compound & symmetry & lab value & theory & result \\
\hline
Zr3Nb2Ge3 & P63/mcm & - & r²SCAN & density 7.56 g/cm^3; formation energy with respect to competing phases 19 meV atom⁻¹; cohesive energy 5.99 eV per atom; density of states at the Fermi energy 0.57 per eV per atom \\
nickel titanium telluride (NiTiTe$_{3}$) & R-3 & - & r²SCAN & density 6.63 g/cm^3; formation energy with respect to competing phases 96 meV atom⁻¹; cohesive energy 3.71 eV per atom; density of states at the Fermi energy 0.34 per eV per atom \\
AsTe2 & P21/c & - & r2SCAN+rVV10 & density 5.84 g/cm^3; formation energy with respect to competing phases 28 meV atom⁻¹; cohesive energy 2.67 eV per atom \\
magnesium tin fluoride (MgSn$_{2}$F$_{6}$) & Pmn2$_{1}$ & - & rev-vdW-DF2 & density 4.44 g/cm^3; formation energy with respect to competing phases 25 meV atom⁻¹ \\
PbSe4 & P1 & - & r2SCAN+rVV10 & density 6.08 g/cm^3; formation energy with respect to competing phases 34 meV atom⁻¹; cohesive energy 3.02 eV per atom \\
KAu3SnSi2Te6 & R3 & - & r2SCAN+rVV10 & density 6.24 g/cm^3; formation energy with respect to competing phases 90 meV atom⁻¹; cohesive energy 3.30 eV per atom \\
In1 O1 S2 Sb1 & Pnma & - & r2SCAN+rVV10 & density 4.87 g/cm^3; formation energy with respect to competing phases 118 meV atom⁻¹; cohesive energy 3.68 eV per atom \\
Al1 N8 Si2 Ti4 & P6$_{3}$mc & - & r²SCAN & density 4.28 g/cm^3; formation energy with respect to competing phases 85 meV atom⁻¹; cohesive energy 6.24 eV per atom; density of states at the Fermi energy 0.22 per eV per atom \\
Rb12BaSn5I12 & P3m1 & - & r²SCAN & density 3.85 g/cm^3; formation energy with respect to competing phases 37 meV atom⁻¹; cohesive energy 2.83 eV per atom; density of states at the Fermi energy 0.08 per eV per atom \\
CuAl$_{4}$ intermetallic & I4/mmm & - & r²SCAN & density 3.84 g/cm^3; formation energy with respect to competing phases 55 meV atom⁻¹; cohesive energy 3.72 eV per atom; density of states at the Fermi energy 0.34 per eV per atom \\
MoTc intermetallic & P-3m1 & - & r2SCAN+rVV10 & density 10.80 g/cm^3; formation energy with respect to competing phases 84 meV atom⁻¹; cohesive energy 6.21 eV per atom; density of states at the Fermi energy 1.01 per eV per atom \\
Bi2 O12 Sr2 Ti3 Zn1 & Cmm2 & - & r²SCAN & density 6.17 g/cm^3; formation energy with respect to competing phases 49 meV atom⁻¹; cohesive energy 5.56 eV per atom \\
CaGeN2 & P41212 & - & r²SCAN & density 4.32 g/cm^3; formation energy with respect to competing phases 23 meV atom⁻¹; cohesive energy 4.65 eV per atom \\
As1 Hg1 Ni1 O4 & P-1 & - & r2SCAN+U & density 6.57 g/cm^3; formation energy with respect to competing phases -4 meV atom⁻¹ \\
lutetium yttrium carbide (Lu$_{3}$YC$_{3}$) & R3c & - & r²SCAN & density 9.57 g/cm^3; formation energy with respect to competing phases 18 meV atom⁻¹; cohesive energy 6.18 eV per atom \\
magnesium antimonide & P2/m & Mg3Sb2 (P-3m1): density 3.99 g/cm³ & r²SCAN & density 3.73 g/cm^3; formation energy with respect to competing phases 22 meV atom⁻¹; cohesive energy 2.54 eV per atom \\
lithium chromium vanadium oxide (Li$_{4}$CrV$_{3}$O$_{8}$) & R-3m & - & r2SCAN+U & density 4.21 g/cm^3; formation energy with respect to competing phases 5 meV atom⁻¹ \\
H1 Mo4 N3 & P6$_{3}$/mmc & - & PBEsol & density 9.36 g/cm^3; formation energy with respect to competing phases 19 meV atom⁻¹; density of states at the Fermi energy 0.47 per eV per atom \\
lanthanum bismuth selenide (La$_{4}$BiSe$_{3}$) & Pm-3m & - & r2SCAN+rVV10 & density 6.85 g/cm^3; formation energy with respect to competing phases 51 meV atom⁻¹; cohesive energy 5.43 eV per atom; density of states at the Fermi energy 0.52 per eV per atom \\
germanium selenide & Cmc2$_{1}$ & GeSe (orthorhombic, Pnma): density 5.6 g/cm³ (298 K) & r2SCAN+D4 & density 5.20 g/cm^3; formation energy with respect to competing phases 25 meV atom⁻¹ \\
NaAg3Ti2Se6 & P31m & - & r2SCAN+rVV10 & density 5.68 g/cm^3; formation energy with respect to competing phases 74 meV atom⁻¹; cohesive energy 3.86 eV per atom \\
tetragonal molybdenum disilicide & - & density 6.31 g/cm³ (given as specific gravity) & r²SCAN & density 6.30 g/cm^3; formation energy with respect to competing phases -149 meV atom⁻¹; cohesive energy 5.46 eV per atom; density of states at the Fermi energy 0.07 per eV per atom \\
LiF & Fm-3m & density 2.64 g/cm³ (cubic, 298 K), cohesive energy 854.33 kJ/mol (298.15 K, atomisation enthalpy at 298 K) & r²SCAN & density 2.71 g/cm^3; formation energy with respect to competing phases -764 meV atom⁻¹; cohesive energy 4.40 eV per atom \\
La1 O1 Sb2 & Pmn2$_{1}$ & - & r²SCAN & density 6.32 g/cm^3; formation energy with respect to competing phases 121 meV atom⁻¹; cohesive energy 4.70 eV per atom; density of states at the Fermi energy 0.31 per eV per atom \\